Calculated properties

With DD-PBE0 on HSE06 geometries, we obtain for the Ge_Zr–C_O pair in monoclinic ZrO₂ (P2₁/c) (charge -1, spin 1/2, on the O site with 4 Zr at a mean 2.21 Å, about C1 symmetry, nucleus: Zr with 6 O at 2.02 to 2.34 Å and 1 C at 2.32 Å, 2.32 Å from the atom with the most spin) (remark: this charge is never the stable one; the isotropic part is numerically unsure by about 3 MHz; the isotropic part lacks core polarization) a ⁹¹Zr isotropic hyperfine coupling constant of -14.2 MHz.